Calculated properties

corundum-type Mg4Ta2O9 [P-3c1, trigonal], pressure: 3 GPa / DFT (r2SCAN) (remark: doubtful) / directionally averaged hole effective mass (harmonic mean) 1.305 m_e
RaPtCl6 [R-3m, rhombohedral] / BEEF-vdW / bulk modulus B0 17 GPa